amorphous form of InGaZnO₄, O atom (bonded to 2 In, 1 Ga and 1 Zn; 3.86 Å from the defect) at interstitial H (charge -1; as a hydroxyl; nearest metals Zn at 2.4 Å, Zn at 2.5 Å, In at 2.6 Å, Zn at 3.0 Å and Ga at 3.4 Å); r²SCAN (remark: such values missed their lab check; a learned potential made the glass; metals trap two of the electrons, and in HSE06 such forms are almost never as stable as charge +1); ¹⁷O NMR quadrupolar coupling parameter C_Q -2.03 MHz; EFG tensor asymmetry 0.84